| Compound | Space group | Case | Functional | Median phonon mean free path for heat conduction [nm] | v_median of heat-carrying phonons [km s⁻¹] | Median phonon lifetime (heat-carrying modes) [ps] |
|---|---|---|---|---|---|---|
| Ir5Sb5Ta4 | I-4 | at T = 600 K | DFT-r2SCAN | 50 | 2.3 | 19 |